[PBEsol on r²SCAN+rVV10 geometries] 180° domain wall on (010) in ferroelectric orthorhombic Pca2_1 ZrO2 with N substituted for O at the wall, tetragonal mode preserved across the wall, polar layers in registry, charge state -1, defect at (0.25, 0.75, 0.25) in the nonpolar parent cell, 3-fold coordinated O site, one defect per 54 Å² of wall, wall motion with O remaining inside its cation tetrahedron (remark: not checked against measurements; the wall slides freely from some places; uncorrected for its images' field, which can attract the wall): highest overall climb for the wall to pass the defect (easier direction) = 0.479 eV, highest overall climb for the wall to pass the defect (harder direction) = 0.493 eV
[RPBE on r²SCAN+rVV10 geometries] zero-bias junction of FE HfO2(001) (Pca2_1) with Ti-terminated TiN(111) on both sides, 8 cation planes thick, rock-salt TiN strained to fit the film, abrupt single-domain model, polarization counted from cubic fluorite, with 1 O added for each outermost cation at its top interface (remark: not checked against measurements): difference between the polarities in the two interfaces' mean electron barrier (polarized up minus down) = -0.41 eV, energy difference between the polarities (polarized up minus down) = -0.39 J/m²
[HSE06] Ga vacancy with added H near the interface of Al2O3 on GaN(0001), 0.8 Å deep in GaN, interface 1, Ga-face (0001) GaN/Al2O3 (remark: one site in one model; not checked against measurements): binding energy (positive if bound) relative to a free H atom (charge -1 before and after) = 4.95 eV
[r²SCAN-D4//ωB97X-D3(BJ)] homogeneous gas reaction in which VCl4 and SiH2Cl2 swap ligands to yield VHCl3 and SiHCl3 (remark: not checked against measurements): activation enthalpy at 298 K (from separated reactants, doublet path) = 89.0 kJ/mol
[rev-vdW-DF2] reaction Ir(CH2CHCHCH2)(Cp)* → Ir(CH2CHCHCH2)* + (Cp)* on Ir(211) (remark: this method missed its lab check; DFT didn't follow the whole path): activation barrier from the adsorbed reactant = 0.04 eV, energy of the transition state relative to the gas-phase reactant = -4.42 eV
[rev-vdW-DF2] unmodified copper (100), ordered monolayer of the carboxylic acid C13H23F3O2 (R-COOH → RCOO* + ½ H2, R = 12,12,12-trifluorododecyl), 3.16 × 10¹⁴ molecules/cm², 1 per cell (remark: not checked against measurements): reaction energy per molecule (from the uncoated surface and the gas, negative if favourable) = -1.87 eV, reaction energy per area (from the uncoated surface and the gas, negative if favourable) = -5.9 eV/nm², work function of the uncoated surface = 4.81 eV
[ωB97X-D3(BJ)] reactant complex of the gas-phase ligand exchange AlH(CH3CH(CH3)O)(CH3) + BH3 → AlH2(CH3CH(CH3)O) + BH2CH3, multiplicity = 1: entropy at 298 K and 1 bar relative to the separated reactants = -143.5 J/(mol K), Al-B distance (additional bond between the two reactants) = 2.17 Å, Al-B Mayer bond order (additional bond between the two reactants) = 0.37, H-B distance (additional bond between the two reactants) = 1.28 Å, H-B Mayer bond order (additional bond between the two reactants) = 0.55, total Hirshfeld charge on the first reactant's atoms = 0.21 e
[binary-encounter-Bethe (BEB) theory on G0W0 levels//ωB97X-D3(BJ)] gaseous VEtCl3, name: trichloro(ethyl)vanadium (remark: not checked against measurements): total electron-impact ionization cross section at 10 eV = 0.0228 Å², total electron-impact ionization cross section at 12 eV = 0.262 Å², total electron-impact ionization cross section at 15 eV = 2.56 Å², total electron-impact ionization cross section at 20 eV = 7.24 Å², total electron-impact ionization cross section at 30 eV = 13.6 Å², total electron-impact ionization cross section at 50 eV = 18.6 Å²
[r2SCAN] GaAs (F-43m) with 6.25% of the Ga atoms replaced by Ca (1.4×10²¹ cm⁻³), periodic charge-neutral doping, pristine r2SCAN lattice constants, SOC not included (remark: the same calculation in HSE06 missed its lab check): rise of the absorption edge = 0.581 eV
[r²SCAN+rVV10] isolated Mg adatom at the A-type step (square microfacet) of Os(0001) (remark: this method missed its lab check on barriers): hopping barrier on the upper terrace = 0.080 eV, hopping barrier along the step's foot = 0.397 eV, barrier for descending the step by a hop, from its upper edge = 0.127 eV, Ehrlich-Schwoebel barrier by a hop (descent saddle less terrace saddle) = 0.248 eV
[r²SCAN+rVV10] Co_2 cluster on α-cristobalite SiO2(101) (2.4 OSiMe3/nm², 2.4 OH/nm²) (remark: this method missed its lab check; reactions weren't searched for, so a lower one may exist): energy of a form that breaks surface bonds, relative to the lowest intact form = -0.63 eV
[r2SCAN] am-Ga2O3, Ga atom (bonded to 4 O at 1.76 to 1.91 Å), undefected host, quenched structure no. 5 (remark: such values missed their lab check; a learned potential made the glass): quadrupole coupling C_Q of ⁷¹Ga = -24.6 MHz, field-gradient asymmetry η = 0.60